First-principles data

Compound  Space group  Case  Method  Third- to second-order force ratio F_3/F_2 in percent at classical thermal displacements  Percentage of the inverse lifetime of heat-carrying phonons due to four-phonon collisions  Percentage contribution of tunneling to thermal conductivity
Cs2Sn(IO3)6  R-3, no. 148  at a temperature of 300 K  r2SCAN  17  13  28
CuGaTeSe  Cc, no. 9  at a temperature of 600 K  r2SCAN+rVV10  29  22  4
MgHgO2  C2/c, no. 15  at a temperature of 600 K  r2SCAN  24  15  8
MgSb2F12  C2, no. 5  at a temperature of 300 K  r2SCAN+rVV10  17  13  16
Lu2GeO5  P21/c, no. 14  at a temperature of 600 K  r2SCAN  21  16  32
EuCl3  P21/m  at 300 K  r2SCAN+rVV10  22  5  13
BaZrSi2O7  P21/c, no. 14  at a temperature of 300 K  r2SCAN  14  7  12
Ba2ScRuO6  Fm-3m, no. 225  at a temperature of 300 K  r2SCAN  16  5  3